Computed values

According to r2SCAN, Y4Rh2InGe4 (C2/m) has an average Y Bader charge of 1.62 e, an average Rh Bader charge of -0.99 e, an average In Bader charge of -0.65 e and an average Ge Bader charge of -0.96 e.
At the r2SCAN level, In$_3$Ir$_2$Zr$_2$Hf (No. 38) shows an average Hf Bader charge of 1.64 e, an average Zr Bader charge of 1.59 e, an average Ir Bader charge of -1.93 e and an average In Bader charge of -0.32 e.
According to r2SCAN, Ni$_4$SrBaGe$_2$ (No. 187) has an average Ba Bader charge of 1.17 e, an average Sr Bader charge of 1.35 e, an average Ni Bader charge of -0.41 e and an average Ge Bader charge of -0.45 e.
According to r2SCAN+rVV10, C$_{16}$H$_{14}$N$_2$NiO$_5$ (No. 2) has an average N Bader charge of -1.32 e, an average H Bader charge of 0.16 e, an average Ni Bader charge of 1.31 e, an average C Bader charge of 0.34 e and an average O Bader charge of -1.26 e.